First-principles data

Ru(0001) clean surface, reaction TiCl4 → TiCl3* + Cl* (dissociative adsorption), 1.01 nm² cell by r2SCAN+rVV10 (remark: other bonds change too; the saddle covers only a later part of the step) -> TS bond length of the Ti–Cl bond that is cleaved 3.30 angstrom, lower limit of the transition-state imaginary frequency 74 cm^-1
single Ru impurity atom in fluorosilicate glass (FSG) (SiOF) with 7% F, mean over cells' lowest sites by r2SCAN meta-GGA (remark: not checked against measurements; the glass is a bond-switching model; inside a band) -> trap level Et − Ev (3+/2+) -1.23 eV
amorphous Si3N4 with 4.3 NH2 and 4.3 NH per nm², reaction N-H* + Ru(EtCp)(NC4H4) → N-Ru(NC4H4)* + EtCpH (Ru(EtCp)(NC4H4) = (ethylcyclopentadienyl)(pyrrolyl)ruthenium), 1.16 nm² cell by r2SCAN+rVV10 (remark: not checked against measurements; a structure isn't fully relaxed; its edge-sharing tetrahedra may be unusually reactive; one patch of a glass that a learned potential made; the slab has a lower form) -> reaction energy from the separated reactants to the separated products 3.01 eV, byproduct desorption energy, E_des 2.14 eV
MoSi2 (space group I4/mmm), free-standing 1.28 nm diameter [001] nanowire, 75 atoms per repeat, as Mo25Si50 by PBEsol on rescaled r2SCAN geometries (remark: functionals differ widely on its moments; its moments gain little, and may vanish with more k-points) -> electronic density of states at the Fermi energy, N(EF) 0.367 states/(eV atom)
clean Rh(111) surface, surface Rh atom (bonded to 9 Rh, and to C of the adsorbate; 0.1 Å above the adsorbate-free surface's top heavy atom) beside intact adsorbed pyridine, coverage 1.01 per nm² by r2SCAN ΔSCF on r2SCAN+rVV10 geometries (remark: its lab check passed, but had no case like this) -> Rh 3d5/2 binding energy (referenced to the Fermi level, calibrated to one measured line) 306.83 eV, binding energy offset of the rhodium 3d5/2 photoemission peak from the substrate's own peak -0.39 eV, initial-state contribution to the Rh 3d5/2 core-level shift relative to the substrate peak -0.55 eV, relaxation contribution to the Rh 3d5/2 chemical shift with respect to the substrate peak 0.16 eV
elementary step Sc(CH₃CH(CH₂)CH₃)Cl₂* + H* → ScCl₂* + CH₃CH(CH₃)CH₃* over Al₃Sc(111) with mixed Al/Sc termination by rev-vdW-DF2 (remark: the saddle is only one stage's, and another may be higher; DFT didn't follow the whole path) -> transition-state Sc–C bond length for the bond being broken 2.19 angstrom, TS C···H distance (bond formation) 1.78 angstrom, magnitude of the TS imaginary frequency with the slab atoms held fixed 834 cm^-1, net adsorbate charge at the transition state from Bader analysis -0.71 e, ΔE_ZPE‡ for the forward reaction -0.03 eV
clean Mo(110) surface, reaction Si(nPr)Cl3 → SiC3H7* + Cl* + Cl* + Cl* (in which further bonds part too; Si(nPr)Cl3 = trichloro(propyl)silane), 1.12 nm² cell by optB88-vdW//r2SCAN+rVV10 (remark: not checked against measurements; other bonds change too) -> E(adsorbed products) − E(separated reactants), with the surface annealed -5.31 eV
reaction IrCp(CO)* → Ir(Cp)* + CO* on Al/Ir-terminated IrAl(110) by RPBE//rev-vdW-DF2 (remark: this method puts whole depositions too far uphill) -> ΔE of reaction with adsorbates at infinite separation -0.52 eV
single gas-phase pair of neutral F and Tc atoms, lowest electronic state found, relative to the separate atoms by scalar-relativistic Hartree-Fock (remark: not checked against measurements) -> interaction energy at a separation of 1.1 Å 30.18 eV, interaction energy at a separation of 1.2 Å 18.87 eV, interaction energy at a separation of 1.3 Å 10.56 eV, interaction energy at a separation of 1.4 Å 5.125 eV, interaction energy at a separation of 1.5 Å 1.804 eV, interaction energy at a separation of 1.6 Å -0.623 eV
gaseous SnCl(OH)2⁻, singlet, anion of: chlorodihydroxotin by ωB97X-D3(BJ) -> zero point energy (ZPE) 0.723 eV, lowest harmonic vibrational frequency 98 cm^-1, highest ν_harm 3878 cm^-1
bond cleavage in gaseous MoHCl₂⁻ yielding MoCl₂⁻ and a neutral H atom by ωB97M-V//ωB97X-D3(BJ) (remark: not checked against measurements) -> ΔE_diss(0 K) 2.57 eV
4-layer stack of H-MoTe2 in AbA BcB CbC AcA stacking, sites lettered from the bottom, anions in capitals by rev-vdW-DF2 with spin-orbit coupling (remark: not checked against measurements) -> avg. ESP at layer 2 atoms minus avg. ESP at layer 1 atoms (bottom-up numbering) -47.4 mV, avg. ESP at layer 3 atoms minus avg. ESP at layer 2 atoms (bottom-up numbering) 0.0 mV, avg. ESP at layer 4 atoms minus avg. ESP at layer 3 atoms (bottom-up numbering) 47.4 mV
amorphous SiO2 with 4.1 OH per nm², band of the antisymmetric C-H stretch of CH3 bonded to Si (2 modes per cell) at the reacting site after the step O-H* + SiMe2(NMe2)2 → O-SiMe(NMe2)2* + CH4, 1.5 nm² cell by r2SCAN+rVV10 (remark: one small patch, and a learned potential made the glass; the product may have lower forms) -> average length of the stretching bonds 1.093 angstrom, Cartesian spring constant between the bonded atoms along the internuclear axis 30.2 eV/Å²
Ru3 on θ-TaN(0001) terminated by a full NH layer in place of the next N, lowest heaped or upright form by GGA-PBEsol (remark: an idealized termination) -> closest Ru···Ru contact within the cluster 2.29 angstrom, shortest interatomic distance to N in the surface 2.02 angstrom, Q_Bader of the cluster 0.56 e, cluster-projected net spin moment, Hirshfeld scheme 0.9 Bohr magnetons, cluster–substrate binding energy excluding the relaxation of the detached cluster (positive = bound) 4.43 eV
m-hafnia, complex formed by a F-on-O substitution and H in an interstitial position, on the O site with 4 Hf neighbours at a mean 2.20 Å, net spin 1 μB at charge -1 and 0 μB at charge -2, in a metastable form at charge -1 by HISS (remark: it has rearranged away from the named sites; one charge is never the lowest (negative U); such values missed their lab check) -> relaxation energy in charge state -1, from the equilibrium geometry of charge state -2 1.06 eV, Huang–Rhys factor for lattice relaxation after the charge-state change -2 → -1, evaluated in charge state -1 33, effective vibrational quantum ħΩ at charge -1 along the generalized coordinate Q between charge states -1 and -2 26 meV, relaxation energy in charge state -2, from the equilibrium geometry of charge state -1 0.93 eV, Huang–Rhys factor for lattice relaxation after the charge-state change -1 → -2, evaluated in charge state -2 27, effective vibrational quantum ħΩ at charge -2 along the generalized coordinate Q between charge states -1 and -2 27 meV
amorphous In-Ga-Zn oxide (In:Ga:Zn = 5:1:6), O atom (bonded to 1 In, 1 Ga and 1 Zn at 1.81 to 2.19 Å), defect-free, quenched sample 1 by LAK on r2SCAN geometries (remark: such values missed their lab check; a learned potential made the glass) -> nuclear quadrupole coupling constant C_Q of ¹⁷O 4.48 MHz
niobium (space group No. 229), brittle cleavage parallel to the (100) crystallographic plane, cut between atomic planes 1.65 Å apart by r2SCAN+rVV10 on r2SCAN geometries (remark: not checked against measurements) -> relaxed work of separation W_sep in the 1×1 surface cell (both surfaces combined) 5.45 J m-2, unrelaxed work of separation (both surfaces combined) 5.90 J m-2, rigid-block cohesive strength estimated at the separation of maximum traction in r2SCAN 30.8 GPa
HF adsorbed on Ir(211) precovered with 12.8 F per nm², 1.09 nm² cell by rev-vdW-DF2 (remark: the layer rearranges into a higher form than its reference, and a lower one may exist; an adsorbed state may be short-lived) -> net Bader charge of the adsorbate 0.08 e, adsorption-induced work function change -0.10 eV, highest unscaled harmonic adsorbate frequency ω_max 1895 cm^-1
bixbyite indium(III) oxide, complex formed by an Al-on-In substitution and a Si-on-In substitution, charge +1, on the In site with 6 O at 2.18 Å and the In site with 6 O at 2.13 to 2.23 Å, atom: Si with 4 O at 1.66 to 1.69 Å, part of the defect by HSE06 ΔSCF on r2SCAN geometries (remark: such values missed their lab check; the frozen core may make Si's shifts 10 to 20% too large) -> Si 2p binding energy minus that of silicon substituting for indium in charge state +1 -0.59 eV
a shorted capacitor of wurtzite GaN (0001) between Ti(0001) electrodes, 8 cation planes thick, hcp Ti strained to fit the film, single domain, at the interface that the polarization points away from by r2SCAN+rVV10 (remark: not checked against measurements; an electrode reconstructed; an interface reacted) -> number of contacts per unit area between film N and electrode Ti atoms 50.5 per nm², length of the shortest contact between nitrogen in the film and titanium in the electrode 1.94 angstrom, average N(film)–Ti(electrode) contact distance 2.10 angstrom, number of contacts per unit area between film Ga and electrode Ti atoms 37.5 per nm², length of the shortest contact between gallium in the film and titanium in the electrode 2.53 angstrom, average Ga(film)–Ti(electrode) contact distance 2.79 angstrom
bare Au(111), ordered monolayer of the thiol C12H10S (R-SH → RS* + ½ H2, R = biphenyl-4-yl), 4.58 molecules per nm², 2 per cell by rev-vdW-DF2 (remark: not checked against measurements; without the metal adatoms that real thiolates bind; without the herringbone reconstruction) -> per-molecule reaction energy ΔEr (from the uncoated surface and gaseous reactant, ΔEr < 0 favorable) -1.05 eV, area-normalized reaction energy with respect to the uncoated substrate and the vapor (negative values favorable) -4.8 eV/nm²
clean Pt(111) surface, one impact of a neutral 4 eV Xe atom, incident at 45° from the normal, on a line that passes 0.44 Å from Pt at the top and 1.89 Å from Pt at the top, slab at 0 K, depths below the host's highest atom, negative above it by r2SCAN molecular dynamics (remark: one trajectory, not a mean) -> projectile depth at 1.3 fs -4.21 angstrom, projectile depth at 27.2 fs -3.76 angstrom, projectile depth at 53.6 fs -3.29 angstrom, projectile depth at 80.1 fs -2.83 angstrom, projectile depth at 107.5 fs -2.39 angstrom, projectile depth at 137.4 fs -2.07 angstrom
clean W(110) surface, dichlorobis(cyclopentadienyl)hafnium adsorbed on a full inhibitor layer of bis(dimethylamino)dimethylsilane (bound by SiMe2(NMe2)2 → SiC4H12N* + C2H6N*; 1.3 per nm²), 1.48 nm² cell by rev-vdW-DF2//r2SCAN+rVV10 (remark: not checked against measurements; the inhibitors move aside, over an unknown barrier) -> adsorption energy of the intact molecule, negative when bound -0.33 eV
orthorhombic Pca2_1 HfO₂ doped with Si on 3.12% of the cation sites, with uncompensated vacancies on 3.12% of the O sites, stress-free, one quasi-random Hf31SiO62 cell by r2SCAN+rVV10 -> volume/cation 32.69 Å³, ⟨δ_polar⟩ of the anions from fluorite sites 0.284 angstrom